DFT results

formula; case; method; remark; isotropic ⁶⁷Zn hyperfine coupling [MHz]; principal ⁶⁷Zn hyperfine value (smallest in size) [MHz]; principal ⁶⁷Zn hyperfine value (middle in size) [MHz]; principal ⁶⁷Zn hyperfine value (largest in size) [MHz]
InGaZnO₄ in the amorphous state; "Zn atom (neighbours O at 1.92 and 2.00 Å; H at 1.62 and 1.67 Å; nearest metal Ga at 3.01 Å; 1.62 Å from the defect) at an O vacancy holding two H (charge +1; as two H on metals; the missing O was bonded to 1 Ga and 2 Zn; nearest metals Zn at 1.7 Å, Zn at 2.6 Å, Ga at 3.5 Å, Zn at 3.5 Å and Zn at 3.5 Å)"; HSE06 on r2SCAN geometries; "a learned potential made the glass; the isotropic part lacks core polarization; this form is never the stable one in HSE06"; -86.0; -61.0; -93.0; -105